First-principles data

Q: What does DFT (PBEsol) give for monoclinic GaIn₃AsSb₃ in Cm, #8?
A: The atomic volume is 31.4 Å³ per atom.

Task: estimate the DFT (r2SCAN) result for tetragonal ZrSiO₄ in P4̄m2, #115.
Answer: enthalpy of formation -2.77 eV per atom
Experimentally, ZrSiO4 (phase not stated) has a formation enthalpy of -2034.7 kJ/mol (298 K).

Task: estimate the DFT (PBEsol) result for a two-dimensional structure of SiTe₂.
Answer: workfunction 4.81 eV

Task: estimate the DFT (r2SCAN) result for cubic Rh₂TiZn in Fm3̄m, #225 (remark: doubtful).
Answer: electronic density of states near the Fermi level (within about 0.2 eV) 0.134 states/eV per atom

Q: What does DFT (PBE) give for tetragonal Bi₄Mn₂CaSr in P4mm, #99 (under uniaxial strain of +2.4% in the [100] direction) (remark: not the ground state)?
A: The net magnetization is 0.99 μB per atom.

Task: estimate the DFT (PBEsol) result for xenotime-type ScPO₄ (-0.5% isotropic strain within the (001) plane) (remark: without LO-TO splitting).
Answer: ω_max(Γ) 1058 cm^-1

Q: What does SevenNet-0 (machine-learned potential) give for Mg2CdCaO4 in Cm?
A: The enthalpy of formation is -2.24 eV per atom.

Task: estimate the DFT (PBEsol) result for orthorhombic TiZrPb₂O₆ in Pmm2, #25 (+1.5% isotropic strain within the (010) plane).
Answer: a 4.068 Å, cell length b 7.851 Å, length of lattice vector c 4.338 Å, calculated density 7.784 g/cm³, mean NN distance 2.031 Å and minimum first-shell distance around Pb 2.456 Å

Q: What does DFT (r2SCAN) give for a two-dimensional structure of Bi₂PbSe₄?
A: The conduction band minimum below the vacuum level is 4.99 eV.

Q: What does HSE06@PBE give for monoclinic In₂Ge₂O₇ (external pressure of 5 GPa)?
A: The computed bandgap is 3.99 eV.
Measurements on In2Ge2O7 (C2/m) at ambient pressure find a band gap of 4.43 eV.

Q: What does DFT (PBE) give for tetragonal Cd₅Ge₃H in I4/mcm, #140?
A: The computed bandgap is 0.00 eV.

Q: What does DFT (PBE) give for tetragonal Ti₂SrBaO₆ in P4/mmm, #123 (+3% (001) biaxial strain, out-of-plane dimension fixed)?
A: The E(ε) − E(0) is 24.60 meV atom⁻¹ and the avg. in-plane stress (+ = tension) is 9.882 GPa.

Task: estimate the r2SCAN+D3(BJ) result for trigonal WTaS₂Se₂ in P3m1, #156.
Answer: atomic volume 20.0 Å³ per atom

Task: estimate the hybrid DFT (HSE06) result for rhombohedral Lu₂YNdO₆ in R32, #155.
Answer: net magnetization 0.30 μB per atom

Q: What does revTPSS give for Si2CGe in P3m1 (at 2 GPa)?
A: The electronic density of states near the Fermi level (within about 0.2 eV) is 0.256 states/eV per atom and the ⟨v_F⟩ is 6.128 10⁵ m/s.

Q: What does WC give for trigonal CdMgTe₂ in P3m1, #156 (+0.75% isotropic strain within the (0001) plane)?
A: The reciprocal of the direction-averaged inverse hole effective mass is 0.356 m₀.